Q: What does r2SCAN meta-GGA give for rhombohedral CaMo6Se2S6 (#148) (remark: the magnetic order is undecided)?
A: The largest local moment is 0.14 μB, the magnetization is 0.06 T, the absolute value of the spin polarization at EF is 15 % and the magnetic energy difference ΔE = E_other − EFM (lowest-energy other order) is 2 meV per magnetic atom.

Task: estimate the r2SCAN meta-GGA result for hexagonal ZrNiSn (#194).
Answer: magnetization M 0.0 μB/atom